{"formula": "amorphous indium-gallium oxide (1:1 In:Ga)", "case": "O atom (neighbours Ga at 1.88 Å (which has 4 O), In at 2.06 Å (5 O), Ga at 2.17 Å (4 O); 2.84 Å from the defect) at an O vacancy holding one H (charge +1; as H on metal; the missing O was bonded to 1 In and 2 Ga; nearest metals Ga at 1.8 Å, Ga at 2.2 Å, In at 2.5 Å, Ga at 2.8 Å and In at 3.6 Å)", "xc": "r2SCAN meta-GGA", "remark": "not checked against measurements; a learned potential made the glass; without the cell's charged background, about 0.2 eV higher per unit of positive charge; with the core hole its sign may differ", "initial-state O 1s binding-energy shift (relative to its element's mean in the defect-free film) [eV]": -0.14, "initial-state O 1s binding-energy shift (relative to the same atom without the defect) [eV]": -0.32}
{"formula": "a Ge dangling bond (backed by three O) near the interface of GeO2 on Ge(001)", "case": "3.7 Å into the amorphous GeO2 from interface 2, total charge 0, reaction: Ge• + HCl → Ge-Cl + H", "xc": "LC-ωPBE", "remark": "one path at one site in one model; the released atom ends up bonded, not free; an end point may not be fully relaxed; more than one step, with one saddle converged; the path dips below its start; not checked against measurements", "forward barrier [eV]": 1.49}
{"formula": "hydroxyl-covered monoclinic HfO2(-111) with OH densities of 2.3 nm⁻² (terminal) and 2.3 nm⁻² (bridging)", "case": "Cl atom (bonded to Ti; one of 2 alike) of intact adsorbed TiCl4, θ = 0.76 nm⁻²", "xc": "r²SCAN ΔSCF on r²SCAN+rVV10 geometries", "remark": "its lab check passed, but had no case like this; a bond of the surface opens", "core-level Cl 2p3/2 binding energy (from the vacuum level of the adsorbate-free surface, calibrated to one measured line) [eV]": 203.70}
{"formula": "near-interface Sn_Ga plus H in an a-SiO2/a-InGaZnO4 stack", "case": "2.6 Å into the a-InGaZnO4 from interface 1", "xc": "HSE06 hybrid DFT", "remark": "one site in one model; not checked against measurements", "passivation reaction energy (negative if exothermic) exchanging atoms with H2 molecules (Fermi level at mid-gap of amorphous InGaZnO4) [eV]": -1.60}
{"formula": "Si(001)-(2×1):Cl", "case": "reaction H(g) + Cl* → HCl(g) (abstraction by a radical) at a surface Ge atom next to Ge, 2.36 nm² slab cell", "xc": "transition-state theory on RPBE//r²SCAN+rVV10", "remark": "r2SCAN+rVV10 missed its lab check on barriers", "log10 of the rate of crossing the barrier in s⁻¹ (from the gas at 1 Torr, per free site, 400 °C)": 5.0, "log10 of the rate of crossing the barrier in s⁻¹ (from the gas at 1 Torr, per free site, 600 °C)": 5.3, "log10 of the rate of crossing the barrier in s⁻¹ (from the gas at 1 Torr, per free site, 800 °C)": 5.5}
{"formula": "TiI3* → TiI2* + I* on N/Ti-terminated TiN(100)", "xc": "optB88-vdW//rev-vdW-DF2", "remark": "this method puts whole depositions too far uphill", "reaction energy (each species adsorbed separately) [eV]": 0.39}
{"formula": "InGaZnO4 (amorphous)", "case": "O atom (neighbours Zn at 1.92 Å (which has 4 O), Zn at 2.03 Å (4 O), In at 2.17 Å (6 O), In at 2.23 Å (6 O); 2.58 Å from the defect) at an O vacancy holding one H (charge +1; as H on metal; the missing O was bonded to 1 Ga and 2 Zn; nearest metals Ga at 1.7 Å, Zn at 2.2 Å, Zn at 2.3 Å, Ga at 3.2 Å and Ga at 3.4 Å)", "xc": "LAK on r²SCAN geometries", "remark": "such values missed their lab check; a learned potential made the glass", "quadrupole coupling C_Q of ¹⁷O [MHz]": 2.32, "field-gradient asymmetry η": 0.22}
{"formula": "H at the coincidence interface of Al(111) with Ti-terminated TiN(111)", "case": "one solute atom per 0.90 nm², matched at 13:12 surface cells, rotated by 16.1°, TiN strained by -1.7% and -1.7%", "xc": "r2SCAN meta-GGA", "remark": "this method missed its lab check; an idealized interface, with no sites tried inside the TiN; the fracture surfaces are metastable; the conductor would break within itself first", "Rice-Wang change in the work of separation per solute atom (negative if embrittling) (solute on the Al fracture surface) [eV]": -0.18, "change in the work of separation per area (solute on the Al fracture surface) [J/m²]": -0.03}